crystal, space group, case, method, remark, result
α-quartz SiO2(10-10) with 7.6 vicinal silanols per nm², -, "etch step (*O)SiF3 + HF(g) + H2O(g) → *OH + H2O(g) + SiF4(g) (HF breaking the last Si-O back bond, with H2O as the proton's relay; once the site has reacted with 2 HF), 1.31 nm² cell", r2SCAN+rVV10, -, "energy of the highest occupied state of the initial slab, referenced to vacuum -8.33 eV; energy of the lowest unoccupied state of the initial slab, referenced to vacuum -2.16 eV; highest occupied eigenvalue of the reacted slab, referenced to the vacuum level, with no gas-phase products present -8.55 eV; E_LUMO − E_vac of the slab (after the step, any gaseous product desorbed) -2.23 eV"
o-Hf0.5Zr0.5O2(100)/a-SiO2 heterostructure, -, "O atom (bonded to 2 Si at 1.69 to 1.73 Å, 1 Zr at 2.47 Å and 1 Hf at 2.82 Å; 2.5 Å from the defect's centre; 0.3 Å into the amorphous SiO2 from the interface) at an O vacancy (charge +2; 0.4 Å into the orthorhombic Hf0.5Zr0.5O2 from the interface) in a stack", HSE06 ΔSCF, atoms' shifts narrowly missed their lab check; one small model of the interface; the alloy is an ordered stand-in, ΔEB(O 1s) relative to the same atom in the defect-free system 0.37 eV
TaBr5* → TaBr4* + Br* step on Al-terminated Al3Ta(110) at a C2H5 precoverage of 5.0 nm⁻², -, slab cell with a surface area of 1.4 nm², RPBE//rev-vdW-DF2, "the layer rearranges into a higher form than its reference, and a lower one may exist", apparent activation energy relative to the gas-phase reactant 1.60 eV
pristine GaAs(110), -, "surface As atom (bonded to 3 Ga, and to Si of the adsorbate; 0.3 Å below the adsorbate-free surface's top heavy atom) beside the adsorbed product of the step SiH3(NiPr2) → SiH3* + NiPr2*, coverage 0.74 × 10¹⁴ cm⁻²", r2SCAN on r2SCAN+rVV10 geometries, the product may have lower forms, Bader charge on As in the ground state -0.92 e; Bader charge of As with the core hole (hole charge included) -0.94 e
HfZrO4 (hafnium zirconate), "Pc, no. 7", "Al_Zr defect, net spin moment: 2 μB for charge +1, 1 μB for charge 0", r2SCAN + one-dimensional multiphonon theory with HSE06 coupling, "the same atoms are lower as another defect; one charge would lose its carrier to a band; the host also self-traps holes; from an extrapolated curve; such values missed their lab check badly, and real capture can be far faster", hole capture cross section by direct multiphonon emission at room temperature for the defect in charge state 0 1.1e-18 cm²
sapphire (aluminum(III) oxide), -, "Rh_i defect, energetically preferred configuration in each charge state", HSE06, the supercell may bias an open shell's anisotropy; not checked against measurements, "change in defect formation energy at -1.5% volumetric strain under hydrostatic deformation, charge state +2, Fermi level at the VBM 407 meV; change in defect formation energy at +1.5% volumetric strain under hydrostatic deformation, charge state +2, Fermi level at the VBM -394 meV; change in defect formation energy at -2% biaxial strain in the (001) plane for charge state +2, with the Fermi level at the VBM 743 meV; change in defect formation energy at +2% biaxial strain in the (001) plane for charge state +2, with the Fermi level at the VBM -288 meV; formation energy at -1% strain under [100] uniaxial stress relative to the unstrained crystal, charge state +2, energetically most favourable orientation, Fermi level at the valence band maximum 115 meV; formation energy at +1% strain under [100] uniaxial stress relative to the unstrained crystal, charge state +2, energetically most favourable orientation, Fermi level at the valence band maximum -80 meV"
clean NiAl(110), -, "ordered monolayer of the sulfonic acid C6H6O3S (R-SO3H → RSO3* + ½ H2, R = phenyl), 4.33 molecules per square nanometre, with 2 in the computational cell", optB88-vdW on rev-vdW-DF2 geometries, this kind of calculation missed its lab check; such changes were mostly too negative; noisy by about 0.05 eV, work-function modification Δϕ due to the coating -2.67 eV
amorphous oxide of Ga and Zn in the atomic ratio 1:2, -, "Ga atom (bonded to 4 O; 3.60 Å from the defect) (the lower in coupling of 2 such) at an O vacancy holding one H (charge +1; as H on metal; the missing O was bonded to 1 Ga and 3 Zn; nearest metals Ga at 1.8 Å, Zn at 2.3 Å, Zn at 2.4 Å, Zn at 2.5 Å and Zn at 3.6 Å)", LAK on r2SCAN geometries, "such values missed their lab check; a learned potential made the glass; the sign means little, as η is near 1", C_Q(⁷¹Ga) -9.6 MHz
(110)-oriented copper with 2.8 × 10¹⁴ sulfur atoms/cm² added to its bare surface, -, "recoil ejection of S from the surface, outermost S atom with 5 S-Cu bonds to the surface, 5.594 eV recoil along the outward surface normal, 0.72 nm² cell, 0 K, single trajectory", r2SCAN molecular dynamics, -, sphere-integrated magnetic moment on the S after 9.22 fs 0.00 μB; sphere-integrated magnetic moment on the S after 19.88 fs 0.00 μB; sphere-integrated magnetic moment on the S after 33.39 fs 0.00 μB; sphere-integrated magnetic moment on the S after 48.54 fs 0.75 μB; sphere-integrated magnetic moment on the S after 72.48 fs 0.91 μB; sphere-integrated magnetic moment on the S after 106.46 fs 0.97 μB
gas-phase abstraction reaction of H atoms with Nb(CH3)3Cl2 to give Nb(CH2)(CH3)2Cl2 and H2, -, -, PW6B95-D3(BJ)//ωB97X-D3(BJ), the same calculation in ωB97M-V missed its lab check on activation energies, activation enthalpy at 298 K relative to the separated reactants on the doublet surface 13.7 kJ/mol
Ga substituting for Si near the a-SiO2/a-InGaZnO4 interface, -, "1.8 Å from interface 2 in a-SiO2, coordinated by 4 O", HSE06, one site in one model; this method missed its lab check, "isotropic hyperfine coupling constant A_iso of the 17O nucleus with the most spin density, charge state 0 -61.5 MHz"
the reaction Al(CH3)2Cl* → Al(CH3)2* + Cl* on Al/Co-terminated CoAl(110) precovered with 3.3 PF3 per nm², -, 0.91 nm² cell, rev-vdW-DF2, this method missed its lab check on clean surfaces' barriers; the saddle is mainly another motion than the bond's breaking; the clean surface's value is doubtful, "change in transition-state energy from the clean surface, with both energies relative to the gas 0.42 eV"
Ta (elemental tantalum), "Im-3m, no. 229", Rh in solid solution, RPBE on r2SCAN geometries, the same calculation in r2SCAN missed its lab check, "Q_int (equilibrium, from the most stable site) 4.02 eV"
the reaction Mo(N(CH3)2)4* + H* → Mo(N(CH3)2)3* + HN(CH3)2* on Si-terminated hexagonal MoSi2(10-11), -, -, RPBE//rev-vdW-DF2, "only an estimate, as no saddle converged; further bonds break past the saddle", reaction barrier referenced to the separately adsorbed reactants 0.96 eV
second intermediate in the aqueous cleavage of the Si-O bond of Si(OH)2F-OH by water (helped by H3PO4), -, "3 further explicit waters, etchant at 1 mol/L, associative path; at this point: adduct", ωB97M-V/SMD//B3LYP-D4, -, Wiberg bond order between the central Si and the leaving O 0.65; IAO-derived charge of the silicon center 1.92 e; IAO atomic charge on the departing O atom -0.86 e
amorphous In-Ga-Zn-O (In:Ga:Zn = 1:3:2), -, "In atom (bonded to 5 O; 3.41 Å from the defect) at an O vacancy (charge 0; the missing O was bonded to 1 In and 2 Zn; nearest metals Zn at 1.8 Å, In at 1.8 Å, Zn at 1.8 Å, In at 3.4 Å and In at 3.4 Å)", r2SCAN, not checked against measurements; a learned potential made the glass; with the core hole its sign may differ, initial-state In 1s core-level binding energy shift relative to the In average in the defect-free film -0.12 eV; initial-state chemical shift of the In 1s XPS binding energy from the same atom's defect-free value -0.03 eV
m-hafnium(IV) oxide, -, "H_i-W_Hf pair, M_tot = 1 μ_B at q = +2, M_tot = 2 μ_B at q = +1, metastable state at q = +1", r2SCAN + one-dimensional multiphonon theory with HSE06 coupling, "the spin is unsure; the pair isn't bound at some charges; from an extrapolated curve; other routes probably dominate; such values missed their lab check badly, and real capture can be far faster", "σn (direct multiphonon, 300 K, q = +2) 5.3e-17 cm²"
gas-phase ligand exchange Ti(N(CH3)2)4 + BCl3 → Ti(N(CH3)2)3Cl + BCl2N(CH3)2, -, -, PW6B95-D3(BJ)//ωB97X-D3(BJ), not checked against measurements, reaction enthalpy ΔHr (298 K) -177.8 kJ/mol
amorphous oxide of In and Ga in the atomic ratio 2:1, -, "O atom (bonded to 4 In at 2.08 to 2.24 Å), melt-quench model no. 5, without defects", r2SCAN, such values missed their lab check; a learned potential made the glass, NQCC C_Q for ¹⁷O 2.33 MHz; ηQ 0.37
monoclinic (P21/c) HfO2 with Pr on 12.5% of the cation sites and compensating vacancies on 3.12% of the O sites, -, "stress-free, one quasi-random Hf28Pr4O62 cell", LDA, not checked against measurements; the polar phase is strongly distorted, ΔE vs. Pca2_1 -6.0 meV per formula unit
clean (111) surface of palladium, -, "C atom (bonded to H and 2 O) of intact adsorbed HCOOH, coverage 0.95 × 10¹⁴ cm⁻²", r2SCAN ΔSCF on r2SCAN+rVV10 geometries, -, "C 1s BE (vs. EF, one-point calibration to experiment) 287.59 eV"
oxygen interstitial (O_i) in a-InGaZnO4 quenched at a rate of 3 K/ps, -, "at a site where it rests at charge 0 as a peroxide ion, with O bonded to In at 2.19 Å, In at 2.22 Å, Zn at 2.26 Å, and O bonded to Ga at 2.10 Å, Zn at 2.11 Å", r2SCAN, "a learned potential made the glass; not checked against measurements, and a related check on crystals missed; one site in one model", ε(0/2-) − Ev 0.63 eV
pristine TiN(100), -, "Si atom (bonded to 2 H, and to N of the surface) of intact adsorbed SiH2, coverage 0.86 × 10¹⁴ cm⁻²", r2SCAN+rVV10, -, bond distance R(Si–H) 1.59 Å; Si(adsorbate)-N(surface) bond distance 1.81 Å; height z (z = 0 at the top heavy atom of the adsorbate-free surface) 1.8 Å
free-standing 8-cation-layer film of hexagonal P-3m1 La2O3 with (11-20) faces, -, "orientation given for a 3.9 × 3.9 × 6.1 Å bulk cell, each surface carrying 4 adsorbed H2O per 41 Å²", r2SCAN on r2SCAN+rVV10 geometries, not checked against measurements; some molecules are loosely bound and turn easily; sensitive to the arrangement of H, magnitude of the vacuum potential step across the slab 0.18 eV